Simulation summary

With r²SCAN+rVV10, we obtain for the Zn_5 cluster on a 1T-SnS2 monolayer (lowest-energy flat-lying configuration) (remark: the flat form isn't level) a shortest Zn-Zn internuclear distance in the cluster of 2.38 Å, a shortest distance to a surface S atom of 2.32 Å, a cluster charge by Bader (QTAIM) partitioning of 2.01 e, a Hirshfeld-partitioned net spin moment on the supported cluster of 0.0 Bohr magnetons and a cluster/support interaction energy with the isolated cluster kept at its adsorbed geometry (positive for attraction) of 3.50 eV.
With r²SCAN+rVV10, we obtain for an adsorbed zinc cluster of 2 atoms on clean GaN(10-10) (most stable 3D or vertical isomer) a shortest Zn-Zn internuclear distance in the cluster of 2.52 Å, a shortest distance to a surface N atom of 2.02 Å, a cluster charge by Bader (QTAIM) partitioning of 0.41 e, a Hirshfeld-partitioned net spin moment on the supported cluster of 0.0 Bohr magnetons and a cluster/support interaction energy with the isolated cluster kept at its adsorbed geometry (positive for attraction) of 1.78 eV.
Calculations on a 6-atom Zn cluster on bare wurtzite ZnO(10-10) (lowest flat-lying form) with r²SCAN+rVV10 yield a shortest Zn-Zn internuclear distance in the cluster of 2.42 Å, a shortest distance to a surface O atom of 1.96 Å, a cluster charge by Bader (QTAIM) partitioning of 1.55 e, a Hirshfeld-partitioned net spin moment on the supported cluster of 0.0 Bohr magnetons and a cluster/support interaction energy with the isolated cluster kept at its adsorbed geometry (positive for attraction) of 6.30 eV.
With GGA-PBEsol, we obtain for Zn4 cluster adsorbed on the bare theta-TaN(0001) surface with Ta termination (most stable 3D or vertical isomer) (remark: the heaped form may be barely stable, or a saddle) a shortest Zn-Zn internuclear distance in the cluster of 2.40 Å, a shortest distance to a surface Ta atom of 2.62 Å, a cluster charge by Bader (QTAIM) partitioning of -0.57 e, a Hirshfeld-partitioned net spin moment on the supported cluster of 0.0 Bohr magnetons and a cluster/support interaction energy with the isolated cluster kept at its adsorbed geometry (positive for attraction) of 6.67 eV.